| compound | space group | theory | remark | highest zone-center phonon frequency [cm⁻¹] |
|---|---|---|---|---|
| Zn3BeTe4 | P-43m, #215 | r2SCAN0 | without LO-TO splitting | 421 |
| BaBAsO5 | P3121, #152 | HSE | without LO-TO splitting | 1133 |